DFT results

## (0001)-cut slab of B4 (wurtzite, P63mc) GaN with 6 cationic layers and vacuum on both sides, 2×2 slab, Cl⁻ on the positive side and H⁺ on the negative side, each at a coverage of 2 per 35 Å²
r²SCAN+rVV10 results
remark: not checked against measurements; unsure, as the film's gap is nearly or fully closed in r2SCAN+rVV10; rough
energy of an S = 1 state with respect to the S = 0 state: 2.1 eV